Relaxed structures from a DFT study of interstitial H near the interface of Hf0.5Zr0.5O2/SiO2 on Si(001)

They can include metastable forms and reference structures, such as a clean host or a free molecule. Learned potentials proposed many of the starting structures, and made any amorphous part.

A periodic cell (H5Hf17O130Si122Zr16, charge +1), relaxed in r2SCAN:
290
Lattice="10.8885 0 0 0 10.8885 0 1.0861 -0.355 38.0228" pbc="T T T"
O 2.817 2.753 0.158
O 8.275 8.14 0.21
Si 4 3.874 0.281
Si 9.427 9.287 0.254
Si 1.557 1.749 0.408
Si 1.968 7.061 0.373
Si 4.061 9.409 0.396
Si 7.168 6.984 0.486
Si 7.479 1.817 0.56
Si 9.146 3.598 0.59
Si 0.202 8.161 1.533
Si 2.788 0.069 1.601
Si 5.639 2.798 1.644
Si 8.449 0.04 1.705
Si 2.995 5.48 1.716
Si 5.589 8.212 1.718
Si 0.061 2.781 1.84
Si 8.272 5.399 1.79
Si 4.23 1.396 2.958
Si 9.742 6.812 2.984
Si 1.487 9.55 2.984
Si 6.986 9.592 3.019
Si 6.886 4.123 3.149
Si 1.518 4.176 3.051
Si 4.301 6.829 3.114
Si 9.742 1.316 3.182
Si 8.349 8.185 4.342
Si 5.583 0.042 4.362
Si 8.304 2.723 4.429
Si 2.882 2.754 4.354
Si 0.17 5.504 4.422
Si 2.865 8.207 4.372
Si 0.21 -0.034 4.478
Si 5.598 5.49 4.519
Si 4.236 9.564 5.743
Si 1.557 1.395 5.768
Si 6.929 1.378 5.76
Si 4.198 4.101 5.776
Si 9.689 4.109 5.758
Si 1.517 6.86 5.763
Si 7.006 6.862 5.786
Si 9.673 9.516 5.765
Si 2.897 0.037 7.136
Si 8.306 0.014 7.093
Si 5.582 2.748 7.11
Si 11.056 2.748 7.121
Si 2.854 5.482 7.115
Si 8.341 5.468 7.135
Si 5.606 8.213 7.124
Si 11.022 8.17 7.128
Si 1.49 9.548 8.446
Si 4.251 1.409 8.496
Si 9.661 1.377 8.452
Si 1.509 4.136 8.488
Si 6.947 4.099 8.461
Si 4.235 6.82 8.466
Si 9.682 6.82 8.515
Si 6.97 9.572 8.49
Si 11 -0.009 9.803
Si 5.63 0.062 9.849
Si 8.298 2.733 9.824
Si 2.901 2.802 9.837
Si 5.599 5.454 9.829
Si 2.845 8.181 9.794
Si 11.027 5.459 9.876
Si 8.303 8.19 9.859
Si 1.489 1.397 11.056
Si 4.215 9.574 11.094
Si 9.619 4.099 11.193
Si 6.934 6.816 11.196
Si 1.495 6.851 11.206
Si 9.651 9.542 11.236
Si 6.945 1.425 11.264
Si 4.279 4.13 11.258
Si 2.89 0.099 12.386
Si 10.986 2.648 12.436
Si 5.486 8.151 12.499
Si 8.294 0.003 12.64
Si 2.89 5.53 12.561
Si 8.285 5.476 12.591
Si 11.048 8.215 12.606
Si 5.649 2.805 12.701
Si 1.521 4.016 13.664
Si 1.597 9.656 13.772
Si 6.642 9.67 13.786
Si 4.229 1.329 13.884
Si 9.702 6.802 13.939
Si 9.71 1.325 13.952
Si 4.114 6.946 14.022
Si 6.982 4.207 14.114
Si 10.965 5.139 15.049
Si 2.594 2.525 15.091
Si 0.497 0.215 15.216
Si 8.7 2.974 15.233
Si 3.185 8.794 15.241
Si 5.793 5.96 15.295
Si 5.002 10.417 15.252
O 6.815 7.272 15.486
O 1.505 1.438 15.632
O 9.929 3.995 15.645
Si 8.393 7.021 15.889
H 0.829 5.8 16.139
O 3.106 3.329 16.398
H 8.36 5.623 16.377
H 5.452 -0.005 16.591
O 8.206 2.201 16.579
O 11.171 10.284 16.618
O 2.431 8.668 16.712
O 5.243 5.606 16.78
O 8.915 7.94 17.126
Si 1.275 9.426 17.603
O 6.569 3.666 17.878
Si 2.687 3.404 17.974
Si 7.915 2.777 18.074
O 1.161 3.974 18.097
Si 5.408 4.757 18.148
O 10.23 5.933 18.129
Si 9.87 7.487 18.379
O 11.235 8.344 18.354
O 9.309 3.506 18.52
O 2.796 1.937 18.611
O 3.917 4.276 18.591
Si 10.62 4.475 18.733
O 2.021 10.34 18.697
O 7.455 1.609 19.063
O 6.005 5.65 19.35
Si 2.151 0.817 19.577
O 9.043 7.705 19.762
O 0.655 1.346 19.946
O 6.736 10.122 20.032
Si 7.597 0.598 20.316
O 10.848 4.679 20.303
O 9.205 0.323 20.422
O 3.019 0.604 20.911
Si 6.441 5.256 20.868
Si 10.458 1.073 21.096
O 7.896 4.605 21.098
Si 9.248 8.031 21.344
Hf 6.056 8.855 21.376
O 5.347 4.205 21.482
O 6.437 6.723 21.572
O 10.43 9.008 21.609
O 7.172 1.228 21.728
O 3.313 5.781 21.721
Zr 9.775 4.492 21.902
O 4.206 8.258 21.942
O 10.068 2.435 21.953
O 7.912 8.636 22.139
O 2.923 3.158 22.201
Si 3.95 4.388 22.25
O 9.408 6.637 22.202
O 1.605 7.714 22.194
O 11.102 0.317 22.379
Si 3.072 7.207 22.43
O 5.445 10.317 22.635
Hf 3.215 1.072 22.835
O 11.358 4.823 23.213
Zr 0.747 9.254 23.179
O 2.636 9.997 23.327
Zr 7.627 6.676 23.442
Hf 6.639 0.876 23.616
O 4.956 1.973 23.64
O 1.654 1.841 23.793
O 3.889 4.611 23.909
O 6.506 5.035 23.876
Hf 10.487 1.565 24.007
O 8.906 4.886 24.012
O 8.465 1.991 24.077
O 3.385 7.218 24.105
O 5.915 7.64 24.138
Hf 1.902 3.847 24.247
Zr 4.477 9.227 24.2
O 11.532 7.847 24.738
Zr 10.478 6.044 24.822
O 10.671 10.644 24.805
O 8.783 7.492 24.889
O 6.296 10.168 24.951
O 3.76 0.348 25.133
Zr 7.558 3.633 25.099
Hf 5.072 5.942 25.053
O 11.036 3.093 25.32
O 1.441 5.488 25.544
O 6.624 1.692 25.62
Zr 4.581 2.227 25.822
O 2.743 3.035 25.983
O 5.626 4.046 25.993
Hf 2.192 7.333 26.094
O 3.745 8.78 26.111
O 6.755 6.277 26.378
O 3.811 6.058 26.59
O 8.66 9.76 26.618
O 9.83 6.001 26.699
Zr 6.858 -0.246 26.845
O 1.49 0.798 26.932
Hf 8.336 7.596 26.885
Hf 10.561 10.454 26.861
O 8.032 3.755 27.003
O 1.296 9.13 26.952
Zr 3.053 10.485 26.995
O 9.961 1.482 27.127
Hf 0.95 2.735 27.228
O 4.749 0.88 27.432
O 6.547 8.791 27.647
Zr 6.524 4.931 27.968
O 1.924 6.88 28.13
O 9.982 7.926 28.147
O 7.32 1.134 28.278
O 10.421 3.926 28.293
O 2.264 3.76 28.416
Hf 8.909 2.509 28.487
O 4.926 3.643 28.491
Zr 3.378 5.469 28.58
O 8.047 6.179 28.636
Hf 9.979 5.86 28.858
O 5.235 6.396 28.944
O 10.63 10.343 28.95
O 2.791 9.711 28.976
Zr 0.845 8.517 29.08
Zr 5.632 1.881 29.289
O 0.919 1.865 29.444
O 7.31 3.466 29.494
Hf 5.789 8.326 29.481
O 5.434 10.463 29.739
O 3.747 1.498 29.978
O 11.099 6.925 30.23
Hf 2.36 2.948 30.3
O 9.269 1.884 30.383
O 2.929 5.086 30.474
O 7.394 8.191 30.474
Hf 3.633 10.361 30.614
Zr 10.895 0.489 30.69
O 9.547 4.687 30.82
O 4.426 8.466 30.992
O 0.908 9.364 31.001
O 5.84 2.523 31.345
Zr 7.921 3.254 31.508
O 1.982 0.867 31.695
O 1.042 3.687 31.734
Si 10.574 4.513 32.044
Si 7.713 8.41 32.041
O 3.483 3.353 32.181
O 7.074 4.966 32.162
Hf 11.164 7.863 32.24
O 9.173 7.851 32.315
O 9.881 0.115 32.409
O 2.394 7.218 32.356
O 7.464 9.963 32.396
Si 4.829 2.6 32.619
Zr 2.512 5.179 32.567
O 7.787 1.711 32.746
O 11.22 5.815 32.736
O 3.223 9.841 32.792
O 6.501 7.612 32.871
Si 8.398 0.251 33.029
O 4.284 1.114 33.013
Hf 4.06 7.958 33.05
Si 2.765 0.479 33.088
O 4.728 5.955 33.057
O 9.749 3.601 33.15
Si 6.374 5.958 33.191
O 5.432 3.339 33.945
O 11.2 8.73 34.028
O 1.926 0.783 34.402
O 2.422 5.215 34.533
O 7.183 5.839 34.604
O 8.23 0.065 34.652
Si 9.969 3.446 34.807
O 3.408 7.634 34.917
O 11.494 2.89 35.151
O 8.776 2.517 35.346
O 9.252 7.475 35.34
O 3.469 2.558 35.427
O 9.632 4.918 35.373
Si 1.941 1.966 35.518
Si 5.095 2.819 35.465
Si 2.431 6.479 35.539
Si 10.746 8.155 35.452
Si 7.788 1.257 35.645
O 6.178 1.593 35.627
Si 8.482 6.067 35.557
O 11.816 7.008 35.85
O 5.414 3.833 36.709
O 10.779 9.25 36.689
O 1.837 1.283 36.989
O 2.855 5.897 37.003
O 7.855 6.001 37.059
O 8.13 0.798 37.15
H 5.791 9.626 37.208
H 10.727 3.671 37.29
O 4.055 7.922 37.964

A periodic cell (H5Hf17O130Si122Zr16, net moment 1 μB), relaxed in HSE06:
290
Lattice="10.8885 0 0 0 10.8885 0 1.0861 -0.355 38.0228" pbc="T T T"
O 2.821 2.744 0.167
O 8.282 8.136 0.219
Si 4.001 3.864 0.299
Si 9.431 9.282 0.271
Si 1.565 1.741 0.428
Si 1.971 7.069 0.386
Si 4.062 9.411 0.422
Si 7.171 6.989 0.503
Si 7.477 1.817 0.586
Si 9.14 3.592 0.621
Si 0.205 8.161 1.549
Si 2.792 0.069 1.626
Si 8.449 0.035 1.716
Si 5.637 2.796 1.665
Si 2.994 5.479 1.721
Si 5.592 8.211 1.734
Si 8.27 5.403 1.806
Si 0.065 2.777 1.851
Si 4.23 1.398 2.98
Si 9.743 6.814 2.998
Si 1.486 9.55 3
Si 6.987 9.593 3.032
Si 1.519 4.178 3.06
Si 4.302 6.824 3.124
Si 9.743 1.313 3.191
Si 6.884 4.125 3.162
Si 5.586 0.043 4.373
Si 8.307 2.724 4.431
Si 2.881 2.76 4.365
Si 0.172 5.505 4.429
Si 2.869 8.208 4.378
Si 8.351 8.189 4.35
Si 0.211 -0.033 4.49
Si 5.598 5.49 4.53
Si 1.557 1.399 5.776
Si 6.932 1.381 5.766
Si 4.198 4.104 5.787
Si 9.689 4.112 5.76
Si 1.52 6.864 5.768
Si 7.006 6.87 5.79
Si 9.674 9.519 5.775
Si 4.237 9.565 5.75
Si 2.9 0.043 7.136
Si 8.309 0.019 7.098
Si 5.582 2.749 7.112
Si 11.054 2.753 7.122
Si 2.857 5.491 7.12
Si 8.343 5.479 7.129
Si 5.607 8.219 7.129
Si 11.026 8.175 7.13
Si 6.947 4.115 8.447
Si 1.495 9.553 8.446
Si 4.257 1.407 8.501
Si 9.66 1.386 8.456
Si 1.51 4.142 8.484
Si 4.233 6.832 8.473
Si 9.684 6.826 8.514
Si 6.971 9.579 8.494
Si 11.002 -0.005 9.796
Si 2.903 2.808 9.824
Si 8.291 2.757 9.805
Si 5.602 5.461 9.819
Si 2.85 8.202 9.801
Si 5.633 0.065 9.851
Si 11.033 5.467 9.87
Si 8.308 8.194 9.853
Si 1.5 1.397 11.045
Si 4.244 9.559 11.116
Si 6.961 1.445 11.242
Si 4.278 4.137 11.245
Si 9.627 4.103 11.181
Si 6.931 6.821 11.189
Si 1.496 6.862 11.202
Si 9.646 9.559 11.229
Si 2.909 0.11 12.371
Si 10.995 2.652 12.414
Si 2.901 5.543 12.543
Si 5.537 8.175 12.51
Si 8.264 0.02 12.593
Si 8.291 5.483 12.565
Si 11.034 8.221 12.593
Si 5.639 2.8 12.674
Si 1.529 4.025 13.642
Si 1.612 9.653 13.739
Si 4.234 1.331 13.895
Si 9.709 1.311 13.905
Si 9.69 6.803 13.935
Si 6.813 9.564 13.866
Si 4.145 6.945 13.998
Si 6.985 4.201 14.073
Si 2.595 2.528 15.048
Si 10.952 5.139 15.001
Si 0.506 0.216 15.17
Si 8.706 2.966 15.182
Si 3.227 8.811 15.191
Si 5.056 10.409 15.171
Si 5.787 5.919 15.29
O 1.497 1.446 15.587
O 9.929 3.982 15.6
O 6.79 7.215 15.566
Si 8.385 7.004 15.881
H 0.807 5.776 16.113
O 3.074 3.327 16.382
H 8.406 5.603 16.363
O 8.201 2.212 16.542
H 5.427 -0.073 16.555
O 11.194 10.29 16.585
O 2.471 8.693 16.673
O 5.229 5.512 16.764
O 8.913 7.916 17.132
Si 1.298 9.422 17.549
Si 2.672 3.385 17.948
O 6.556 3.604 17.929
Si 7.927 2.749 18.041
O 1.158 3.965 18.122
Si 5.396 4.702 18.142
O 10.247 5.929 18.156
O 11.261 8.332 18.3
Si 9.894 7.487 18.358
O 9.303 3.502 18.502
O 2.767 1.916 18.585
O 3.907 4.229 18.596
Si 10.613 4.461 18.726
O 2.012 10.316 18.691
O 7.526 1.556 19.033
O 5.987 5.605 19.349
Si 2.134 0.798 19.546
O 9.105 7.723 19.769
O 0.639 1.318 19.942
O 6.742 10.107 20.037
Si 7.605 0.581 20.31
O 10.805 4.638 20.31
O 9.203 0.289 20.489
O 3.001 0.614 20.889
Si 6.417 5.229 20.866
Si 10.467 1.055 21.109
O 7.868 4.59 21.142
Si 9.251 8.007 21.355
Hf 6.052 8.826 21.353
O 5.319 4.197 21.498
O 6.408 6.695 21.571
O 7.145 1.231 21.706
O 3.292 5.79 21.743
O 10.394 8.997 21.717
Zr 9.755 4.474 21.901
O 10.072 2.414 21.97
O 4.207 8.258 21.963
O 7.892 8.581 22.127
O 2.892 3.176 22.216
O 9.394 6.605 22.202
O 1.607 7.737 22.214
Si 3.926 4.396 22.261
O 11.144 0.318 22.387
Si 3.067 7.219 22.447
O 5.491 10.269 22.644
Hf 3.17 1.079 22.803
O 11.316 4.808 23.232
Zr 0.759 9.265 23.209
O 2.659 10.003 23.334
Zr 7.608 6.65 23.427
Hf 6.628 0.873 23.592
O 4.919 1.93 23.622
O 1.643 1.855 23.802
O 3.877 4.61 23.919
O 6.494 5.025 23.904
Hf 10.485 1.574 24.007
O 8.884 4.884 24.03
O 8.453 1.995 24.082
O 3.38 7.226 24.118
O 5.91 7.62 24.152
Zr 4.487 9.224 24.203
Hf 1.884 3.856 24.262
O 11.512 7.854 24.748
Zr 10.456 6.052 24.812
O 10.673 10.655 24.811
O 8.754 7.467 24.879
O 6.276 10.181 24.967
Zr 7.538 3.63 25.111
Hf 5.064 5.934 25.074
O 3.748 0.34 25.169
O 11.036 3.079 25.337
O 1.414 5.501 25.535
O 6.599 1.704 25.592
Zr 4.561 2.206 25.79
O 2.739 3.035 25.986
O 5.611 4.035 26.018
Hf 2.183 7.337 26.1
O 3.731 8.787 26.109
O 6.732 6.28 26.407
O 3.786 6.056 26.599
O 8.655 9.769 26.613
O 9.82 6.014 26.692
Zr 6.864 -0.235 26.84
O 1.492 0.793 26.948
Hf 8.33 7.593 26.878
Hf 10.564 10.459 26.866
O 8.012 3.762 27.007
O 1.298 9.137 26.962
Zr 3.053 10.486 27.002
O 9.964 1.482 27.145
Hf 0.954 2.73 27.243
O 4.735 0.919 27.432
O 6.549 8.82 27.65
Zr 6.522 4.938 27.982
O 1.93 6.895 28.14
O 9.986 7.93 28.136
O 7.297 1.155 28.262
O 10.413 3.932 28.291
O 2.265 3.778 28.42
Hf 8.901 2.518 28.486
O 4.93 3.688 28.551
Zr 3.381 5.483 28.591
O 8.048 6.184 28.633
Hf 9.98 5.871 28.848
O 5.227 6.42 28.94
O 2.791 9.718 28.983
O 10.637 10.343 28.952
Zr 0.842 8.524 29.079
Zr 5.623 1.901 29.287
O 0.928 1.875 29.456
O 7.314 3.47 29.504
Hf 5.79 8.349 29.482
O 5.425 10.479 29.727
O 3.753 1.515 29.985
O 11.093 6.94 30.218
Hf 2.367 2.968 30.303
O 9.271 1.881 30.371
O 2.915 5.103 30.472
O 7.394 8.221 30.476
Hf 3.635 10.378 30.617
Zr 10.896 0.494 30.681
O 9.558 4.672 30.839
O 4.439 8.493 30.999
O 0.899 9.368 30.991
O 5.853 2.518 31.35
Zr 7.929 3.257 31.508
O 1.979 0.862 31.695
O 1.063 3.696 31.748
Si 7.727 8.422 32.039
Si 10.59 4.51 32.058
O 3.505 3.381 32.166
O 7.085 4.954 32.181
Hf 11.172 7.87 32.242
O 9.185 7.86 32.297
O 9.892 0.125 32.392
O 2.41 7.223 32.357
O 7.484 9.968 32.412
Si 4.835 2.609 32.617
Zr 2.522 5.193 32.569
O 7.815 1.72 32.732
O 11.241 5.822 32.721
O 3.23 9.852 32.793
O 6.524 7.613 32.865
Si 8.418 0.262 33.031
O 4.273 1.127 32.996
Si 2.762 0.486 33.089
O 4.75 5.973 33.058
Hf 4.073 7.967 33.054
O 9.78 3.607 33.173
Si 6.394 5.965 33.199
O 5.428 3.331 33.951
O 11.19 8.731 34.029
O 1.928 0.793 34.401
O 2.443 5.242 34.522
O 7.198 5.854 34.609
O 8.253 0.083 34.651
Si 9.989 3.45 34.831
O 3.426 7.651 34.914
O 11.51 2.893 35.176
O 8.794 2.519 35.348
O 9.266 7.471 35.346
O 3.48 2.544 35.43
O 9.635 4.919 35.389
Si 1.952 1.958 35.537
Si 5.103 2.809 35.475
Si 2.451 6.497 35.541
Si 10.753 8.159 35.461
O 6.196 1.592 35.614
Si 8.491 6.071 35.576
Si 7.806 1.264 35.656
O 11.834 7.019 35.834
O 5.419 3.811 36.721
O 10.787 9.241 36.701
O 1.857 1.267 36.997
O 2.866 5.92 37.002
O 7.859 6.013 37.068
O 8.137 0.816 37.16
H 5.789 9.628 37.232
H 10.699 3.653 37.31
O 4.055 7.931 37.983

A periodic cell (H5Hf17O130Si122Zr16, net moment 1 μB), relaxed in HSE06:
290
Lattice="10.8885 0 0 0 10.8885 0 1.0861 -0.355 38.0228" pbc="T T T"
O 2.844 2.736 0.171
O 8.307 8.13 0.228
Si 4.021 3.86 0.307
Si 9.455 9.278 0.282
Si 1.586 1.737 0.435
Si 1.998 7.066 0.393
Si 4.095 9.405 0.444
Si 7.195 6.985 0.516
Si 7.498 1.81 0.595
Si 9.166 3.585 0.637
Si 2.817 0.066 1.638
Si 0.233 8.158 1.56
Si 8.474 0.028 1.73
Si 5.66 2.792 1.674
Si 3.017 5.473 1.733
Si 8.298 5.399 1.818
Si 5.624 8.206 1.76
Si 0.093 2.771 1.868
Si 4.259 1.393 2.997
Si 9.775 6.808 3.013
Si 1.516 9.544 3.014
Si 1.549 4.17 3.083
Si 4.331 6.815 3.141
Si 7.023 9.585 3.062
Si 9.772 1.305 3.206
Si 6.909 4.12 3.171
Si 5.617 0.04 4.395
Si 8.333 2.722 4.439
Si 2.915 2.754 4.391
Si 2.9 8.203 4.394
Si 8.392 8.179 4.383
Si 0.244 -0.041 4.507
Si 0.202 5.502 4.451
Si 5.63 5.481 4.549
Si 1.591 1.386 5.8
Si 6.969 1.381 5.785
Si 4.236 4.096 5.815
Si 9.712 4.105 5.775
Si 1.556 6.861 5.79
Si 7.043 6.851 5.817
Si 9.723 9.51 5.808
Si 4.27 9.556 5.771
Si 8.348 0.018 7.114
Si 5.625 2.744 7.144
Si 11.075 2.741 7.13
Si 2.894 5.489 7.142
Si 5.646 8.208 7.145
Si 2.937 0.031 7.168
Si 8.38 5.464 7.17
Si 11.083 8.171 7.174
Si 4.299 1.397 8.526
Si 9.701 1.372 8.485
Si 1.523 4.136 8.477
Si 6.986 4.097 8.503
Si 4.279 6.826 8.5
Si 9.728 6.823 8.546
Si 1.558 9.541 8.51
Si 7.012 9.574 8.5
Si 11.04 -0.012 9.839
Si 2.916 2.807 9.806
Si 5.681 0.043 9.87
Si 8.335 2.72 9.858
Si 5.636 5.462 9.86
Si 11.08 5.458 9.892
Si 2.938 8.195 9.87
Si 8.348 8.205 9.869
Si 1.553 1.393 11.064
Si 4.27 4.129 11.236
Si 9.679 4.087 11.206
Si 1.566 6.833 11.229
Si 6.977 6.839 11.212
Si 4.352 9.551 11.204
Si 7.016 1.372 11.293
Si 9.691 9.546 11.279
Si 2.958 0.1 12.391
Si 11.073 2.67 12.431
Si 8.342 5.502 12.544
Si 5.587 2.729 12.588
Si 2.965 5.542 12.608
Si 5.676 8.194 12.636
Si 11.089 8.175 12.597
Si 8.309 -0.034 12.705
Si 1.542 4.054 13.709
Si 1.682 9.604 13.735
Si 6.684 4.398 13.771
Si 9.871 1.244 13.895
Si 4.263 1.316 13.928
Si 9.719 6.801 13.961
Si 4.219 6.981 14.055
Si 7 9.482 14.166
H 7.715 3.339 14.702
Si 2.625 2.528 15.07
Si 10.956 5.174 15.084
Si 0.612 0.158 15.158
Si 3.275 8.818 15.221
Si 5.098 10.42 15.236
Si 5.778 5.863 15.332
Si 8.991 2.751 15.366
Si 8.235 7.848 15.484
O 1.563 1.407 15.602
O 9.913 4.041 15.732
O 7.04 6.787 15.788
H 0.855 5.816 16.157
O 3.046 3.334 16.415
H 5.38 -0.02 16.63
O 11.228 10.263 16.574
O 8.403 2.051 16.704
O 5.103 5.427 16.744
O 2.512 8.685 16.701
O 8.918 8.092 16.968
Si 1.307 9.385 17.554
O 6.598 3.6 17.763
Si 2.632 3.38 17.976
O 10.084 5.944 18.021
Si 7.939 2.748 18.095
O 1.132 4.027 18.144
Si 5.387 4.626 18.108
Si 9.808 7.53 18.214
O 11.24 8.275 18.234
O 2.67 1.895 18.581
O 9.28 3.53 18.593
O 3.923 4.135 18.635
Si 10.566 4.548 18.704
O 1.976 10.271 18.731
O 7.404 1.654 19.128
O 6.006 5.516 19.308
Si 2.079 0.772 19.561
O 9.037 7.77 19.649
O 0.582 1.282 19.944
O 6.652 10.149 20.034
Si 7.53 0.605 20.338
O 10.776 4.814 20.273
O 9.129 0.307 20.454
O 2.95 0.622 20.907
Si 6.391 5.222 20.851
Si 10.392 1.059 21.098
O 7.837 4.594 21.166
Si 9.216 8.026 21.245
Hf 6.001 8.848 21.353
O 5.292 4.202 21.499
O 6.361 6.71 21.515
O 10.389 8.985 21.613
O 3.267 5.798 21.733
O 7.115 1.225 21.754
O 10.041 2.446 21.932
Zr 9.746 4.507 21.866
O 4.155 8.275 21.948
O 9.346 6.631 22.115
O 7.869 8.604 22.054
O 2.872 3.184 22.23
O 1.565 7.727 22.212
Si 3.903 4.407 22.262
O 11.017 0.308 22.393
Si 3.03 7.224 22.438
O 5.425 10.297 22.653
Hf 3.153 1.079 22.823
O 11.298 4.824 23.213
Zr 0.698 9.26 23.171
O 2.59 10.006 23.33
Zr 7.593 6.669 23.371
Hf 6.59 0.877 23.628
O 4.898 1.961 23.643
O 1.596 1.852 23.772
O 3.85 4.635 23.916
O 6.477 5.056 23.887
Hf 10.442 1.582 24.001
O 8.866 4.908 23.989
O 8.42 2.016 24.081
O 3.351 7.242 24.109
O 5.885 7.643 24.101
Hf 1.857 3.858 24.244
Zr 4.44 9.231 24.193
O 11.475 7.863 24.732
O 10.635 -0.22 24.812
Zr 10.432 6.057 24.802
O 8.721 7.473 24.847
O 6.239 10.18 24.98
O 3.715 0.354 25.144
Zr 7.517 3.654 25.089
Hf 5.048 5.961 25.056
O 11.012 3.094 25.326
O 1.391 5.51 25.522
O 6.58 1.715 25.609
Zr 4.544 2.227 25.8
O 2.712 3.038 25.968
O 5.592 4.054 25.993
Hf 2.153 7.346 26.086
O 3.705 8.797 26.101
O 6.704 6.3 26.395
O 3.765 6.072 26.584
O 8.626 9.779 26.607
O 9.791 6.025 26.677
Zr 6.828 -0.231 26.852
O 1.467 0.804 26.941
Hf 8.306 7.605 26.858
Hf 10.536 10.469 26.859
O 7.991 3.777 26.989
O 1.271 9.146 26.952
Zr 3.025 10.496 26.99
O 9.944 1.495 27.142
Hf 0.931 2.742 27.232
O 4.713 0.911 27.422
O 6.531 8.818 27.651
Zr 6.5 4.949 27.965
O 1.902 6.901 28.127
O 9.964 7.94 28.123
O 7.279 1.165 28.265
O 10.393 3.947 28.282
O 2.249 3.785 28.408
Hf 8.878 2.534 28.477
O 4.916 3.677 28.517
Zr 3.354 5.495 28.575
O 8.024 6.196 28.62
Hf 9.957 5.888 28.839
O 5.206 6.419 28.932
O 10.616 10.353 28.949
O 2.769 9.728 28.971
Zr 11.709 8.536 29.071
Zr 5.608 1.911 29.286
O 0.915 1.887 29.453
O 7.296 3.488 29.497
Hf 5.778 8.346 29.483
O 5.408 10.478 29.716
O 3.741 1.522 29.982
O 11.07 6.954 30.21
Hf 2.356 2.978 30.298
O 9.256 1.895 30.36
O 2.906 5.109 30.461
O 7.381 8.225 30.48
Hf 3.618 10.38 30.607
Zr 10.883 0.506 30.675
O 9.548 4.681 30.84
O 4.424 8.496 30.993
O 0.89 9.378 30.985
O 5.843 2.53 31.346
Zr 7.919 3.27 31.503
O 1.969 0.872 31.693
O 1.057 3.707 31.744
Si 7.719 8.435 32.041
Si 10.583 4.52 32.058
O 3.5 3.393 32.163
O 7.083 4.966 32.188
Hf 11.166 7.882 32.242
O 9.179 7.878 32.299
O 9.883 0.139 32.387
O 2.405 7.232 32.355
O 7.475 9.983 32.41
Si 4.828 2.619 32.617
Zr 2.516 5.202 32.566
O 7.809 1.734 32.729
O 11.235 5.833 32.715
O 3.223 9.862 32.786
O 6.519 7.626 32.872
Si 8.411 0.275 33.029
O 4.266 1.137 32.993
Si 2.756 0.495 33.086
O 4.749 5.984 33.061
Hf 4.067 7.977 33.054
O 9.783 3.616 33.177
Si 6.393 5.977 33.207
O 5.426 3.335 33.953
O 11.191 8.733 34.033
O 1.93 0.8 34.404
O 2.445 5.251 34.52
O 8.253 0.094 34.649
O 7.2 5.865 34.617
Si 9.995 3.457 34.835
O 3.424 7.66 34.914
O 11.516 2.898 35.183
O 3.485 2.549 35.436
O 8.802 2.524 35.352
O 9.639 4.925 35.395
O 9.27 7.478 35.353
Si 1.959 1.962 35.544
Si 5.109 2.813 35.48
Si 2.456 6.503 35.545
Si 10.759 8.162 35.468
O 6.204 1.598 35.62
Si 8.495 6.078 35.585
Si 7.814 1.27 35.664
O 11.838 7.019 35.838
O 5.429 3.815 36.726
O 10.801 9.242 36.71
O 1.871 1.269 37.005
O 2.882 5.93 37.004
O 7.869 6.017 37.08
O 8.153 0.82 37.165
H 10.725 3.643 37.324
H 5.826 9.623 37.256
O 4.095 7.921 37.998
